First-principles data

- Sr2CdPBi [Cmc21, no. 36], at the lattice parameters of Ca2CdPBi: LC-ωPBE computed minimum direct band gap 5.195 eV, median photon energy hν for optical transitions 8.575 eV